Simulation summary

When rhombohedral Ti₄Mo₃ (R3̄) is calculated with r²SCAN, the E_f is -0.1 eV per atom. We ran r²SCAN on hexagonal Be₃N (P6₃22) and found that its E_f is -0.1 eV per atom. We ran r²SCAN on CaAl4O7 (C2/c) and found that its E_f is -3.3 eV per atom. In the lab, it shows a formation enthalpy of -3999.1 kJ/mol (298 K). When Cs4Mg7Sb14 (P23) is calculated with r2SCAN+rVV10, the E_f is -0.4 eV per atom. When orthorhombic K₂ZnSn (Cmcm) is calculated with HSE, the E_f is -0.2 eV per atom. We ran r²SCAN on monoclinic Cs₄Hg₃Cd₃Te₆S₂ (C2) (spin-restricted) and found that its E_f is -0.8 eV per atom. We ran r²SCAN on tetragonal MnCoAl₂ (I4/mmm) and found that its E_f is -0.4 eV per atom. We ran r²SCAN on Ca2OCl2 (P21/c) and found that its E_f is -2.9 eV per atom. When BN (P63/mmc) is calculated with r²SCAN, the E_f is -1.4 eV per atom. Experimentally, it has a formation enthalpy of -254.4 kJ/mol (hexagonal, 298 K). When rhombohedral YB (R3̄m) is calculated with r2SCAN+D4, the E_f is -0.4 eV per atom. We ran r²SCAN on monoclinic AlSnF₅ (P2/c) and found that its E_f is -3.2 eV per atom. When Ti4Ag9C3 (P-3m1) is calculated with r²SCAN, the E_f is -0.4 eV per atom.